| Formula | Space group | Case | Theory | Average distance from each atom to its closest neighbor [Å] | Minimum interatomic distance [Å] |
|---|---|---|---|---|---|
| YAgAl(11$\bar{2}$0) slab | P$\bar{6}$m2, no. 187 | 11.4 Å thin film | r2SCAN meta-GGA | 2.800 | 2.622 |